compound  symmetry  functional  result
LiTaPtZn  F-43m  GGA-PBEsol  hole mass (harmonic mean over directions) 0.306 m_e
1T-hafnium disulfide  P-3m1  r2SCAN+rVV10  volume 22.2 Å³/atom